compound, case, functional, remark, result
bare C54 TiSi2(001) surface, "reaction C6H6N* + H2O → aniline + OH* at a full inhibitor layer of aniline (bound by aniline → C6H6N* + H*; 4.5 per nm²), 1.57 nm² cell", r2SCAN+rVV10, the saddle may be that of another motion; the slab has a lower form, "q_B(reacting Ti, TS) from Bader charge analysis 1.44 e; q_B(reacting N, TS) from Bader charge analysis -1.31 e; q_B(reacting O, TS) from Bader charge analysis -1.24 e; q_B(reacting H, TS) from Bader charge analysis 0.61 e"
amorphous Al2O3 with 7.2×10¹⁴ OH/cm², "reaction O-[C3H9Si]* + InCp → O-In* + [C3H9Si]C5H5 (InCp = (cyclopentadienyl)indium) at a full inhibitor layer of (dimethylamino)trimethylsilane (bound by SiMe3(NMe2) + H* → SiC3H9* + C2H7N; 2.7 per nm²), 1.11 nm² cell, gas at 10 Pa", transition-state theory on optB88-vdW//r2SCAN+rVV10, not checked against measurements; an unconfirmed saddle; one patch of a glass that a learned potential made; the slab has a lower form; with estimated vibrations, "log10(r_net / s⁻¹) per site at 150 °C, competing reactions neglected -20.3; log10(r_net / s⁻¹) per site at 250 °C, competing reactions neglected -16.3; log10(r_net / s⁻¹) per site at 350 °C, competing reactions neglected -13.6"
amorphous SiO2 with 4.1×10¹⁴ OH/cm², "reaction [C8H18O3P]* + Mo(CO)6 → [C8H18O3P]Mo(CO)5* + CO at a full inhibitor layer of octylphosphonic acid (bound by OctPO3H2 + OH* → PC8H18O3* + H2O; 4.1 per nm²), 1.45 nm² cell, gas at 10 Pa", transition-state theory on HSE06-D3(BJ)//r2SCAN+rVV10, not checked against measurements; a higher saddle may lie on the way; one patch of a glass that a learned potential made; the slab has a lower form; with estimated vibrations, "Arrhenius activation energy of the surface reaction starting from the adsorbed state at 250 °C 3.34 eV; log10 k_fwd (k_fwd in s⁻¹, adsorbed reactant) at 250 °C -20.0; log10 k_r (reverse reaction, k_r in s⁻¹) at 250 °C 12.4; log10 of the fraction of impinging molecules that react at 250 °C -32.5"
"Mo (110), bare", "reaction C6H13S* → C6H13* + S* at a full inhibitor layer of hexanethiol (bound by HexSH → C6H13S* + ½ H2; 5.9 per nm²), 1.54 nm² cell", transition-state theory on optB88-vdW//r2SCAN+rVV10, r2SCAN+rVV10 missed its lab check on layers' densities and losses; the products may lie far above their lowest places; with estimated vibrations, "log10 k_r (reverse reaction, k_r in s⁻¹) at 250 °C 8.3"